Task: estimate the DFT-PBEsol result for CuFe3Sc2 [P6_3/mmc, #194].
Answer: heat of formation -0.2 eV atom⁻¹

Q: What does r2SCAN+SOC give for a germanium-for-bismuth substitution in BiCu4P10 [R3m, #160] (1 of 4 replaced) (remark: doubtful: it includes the strain energy of another functional's geometry)?
A: The substitution energy is -0.2 eV.

Q: What does DFT-HSE06 give for a neutral Co vacancy in Rh3Co [P63/mmc] (24-atom cell, Co-rich) (remark: doubtful: it includes the strain energy of another functional's geometry)?
A: The energy of formation is 1.5 eV.

Task: estimate the DFT-HSE06 result for AgSiY [Pnma, #62].
Answer: computed electronic band gap 0.0 eV

Q: What does DFT-PBEsol give for a neutral Ca vacancy (next to 3 Al, 6 Ca and 5 Mg) in Ca3Mg2Al [Cmmm] (36-atom cell)?
A: The D(E) averaged from about 0.4 eV below to about 0.4 eV above EF is 0.731 states/eV per atom.

Q: What does DFT (LDA) give for a phosphorus-for-selenium substitution in Se2Te3Y6 [C2/m, #12] (1 of 6 replaced) (remark: doubtful: it includes the strain energy of another functional's geometry)?
A: The substitution energy is 0.1 eV.

Task: estimate the DFT-PBEsol result for the (001) surface plane of N4OSr8 [F-43m, #216] (5.4 Å thick) (remark: doubtful).
Answer: work function Φ 2.5 eV

Task: estimate the DFT-HSE06 result for neutral oxygen in an interstitial position in NScZnZr2 [P4/mmm, #123] (calculated in a cell of 30 atoms).
Answer: D(E) averaged from about 0.4 eV below to about 0.4 eV above EF 0.406 states/eV per atom

Task: estimate the MACE-MPA-0 (machine-learned potential) result for CaScSe2 [R-3m, #166].
Answer: heat of formation -1.8 eV atom⁻¹

Q: What does DFT-HSE06 give for a selenium-for-magnesium substitution in C2Mg [P4_2/mnm, #136] (1 of 16 replaced)?
A: The computed largest gap near EF is 2.478 eV and the computed energy gap between occupied and unoccupied states is 2.478 eV.

Q: What does vdW-DF-cx give for the (100) surface plane of AgAu6In2 [P4_2/mnm, #136] (17.8 Å thick)?
A: The work function Φ is 4.4 eV.

Task: estimate the SG4 result for Li2Se2Sr [P-3m1, #164].
Answer: conduction-band effective mass 0.61 m_0

Task: estimate the DFT (LDA) result for the (110) surface plane of HLiTe [Pmc2_1, #26] (7.4 Å thick).
Answer: ionization energy 5.2 eV

Task: estimate the HSEsol result for Al6CoRu5 [Cmmm, #65].
Answer: D(E) averaged from about 0.4 eV below to about 0.4 eV above EF 0.521 states/eV per atom

Q: What does DFT-r2SCAN give for a (10-10) film of CrGeTa (~12 Å thick, indexed on the ordered crystal's axes) (remark: doubtful)?
A: The work function Φ is 4.5 eV.

Q: What does HSEsol give for Pt substituting for Si in FeSi-type RuSi [P213] (1 in 16)?
A: The computed energy gap between occupied and unoccupied states is 0.187 eV.

Task: estimate the HSE12s result for TaCr5 [Cmmm].
Answer: computed electronic band gap 0.0 eV

Task: estimate the DFT-r2SCAN result for Rh4NiIn5 [P4/mmm].
Answer: D(E) averaged from about 0.4 eV below to about 0.4 eV above EF 0.431 states/eV per atom

Q: What does DFT-HSE06 give for GaGe2Sb [I-42d] (remark: doubtful)?
A: The computed electronic band gap is 0.3 eV.

Q: What does DFT-HSE06 give for ordered Ta1.5Nb2.5C3Si [P3m1, #156] (remark: doubtful)?
A: The D(E) averaged from about 0.4 eV below to about 0.4 eV above EF is 0.306 states/eV per atom.

Task: estimate the DFT-PBEsol result for the (001) surface of TaVSi [Pnma] (11.8 Å film).
Answer: D(E) averaged from about 0.2 eV below to about 0.2 eV above EF 0.595 states/eV per atom

Q: What does HSEsol give for AlTi [P3m1, #156]?
A: The D(E) averaged from about 0.4 eV below to about 0.4 eV above EF is 0.645 states/eV per atom.

Q: What does HISS give for the (100) surface plane of Mg2N2Zn [I4/mmm, #139] (9.4 Å thick)?
A: The work function Φ is 3.5 eV.

Task: estimate the DFT-r2SCAN result for a neutral manganese-on-aluminum antisite defect (site 1 of 3) in Al5Mn [P6_322, #182] (calculated in a cell of 36 atoms).
Answer: D(E) averaged from about 0.4 eV below to about 0.4 eV above EF 0.383 states/eV per atom, near-EF spin polarization 12.45 %, M_tot per cell 12.64 μB and largest on-site spin moment 3.101 μB